{"compound": "tetragonal zinc aluminum selenide", "space_group": "I-4, no. 82", "system": "Se antisite on the Al site, Wyckoff position 2b at (0, 0, 0.5)", "method": "r²SCAN with HSE06 band edges", "remark": "further charges may be stable", "zero phonon line (hole capture at charge -1) [eV]": 1.77, "relaxation energy (hole capture at charge -1) [eV]": 0.47, "mean phonon energy (hole capture at charge -1) [meV]": 22, "classical barrier to nonradiative capture (hole capture at charge -1) [eV]": 0.91, "emission peak if radiative (hole capture at charge -1) [eV]": 1.30, "emission width at 300 K (hole capture at charge -1) [eV]": 0.38}
{"compound": "Ag1.875Cu1.125PS4", "space_group": "Pmn21, no. 31", "system": "random-alloy phase", "method": "DFT-r2SCAN", "mean nearest neighbour distances (Ag–S) [Å]": 2.55, "mean nearest neighbour distances (Cu–S) [Å]": 2.32}